According to GGA-PBEsol, MoTiSn2Se8 (C2/m) has a density of states within about 0.4 eV of the Fermi level of 0.507 states/eV per atom.
At the r2SCAN+D3(BJ) level, MgAl₂GeO₆ (P3̄m1, no. 164) shows a computed smallest direct gap of 0.432 eV.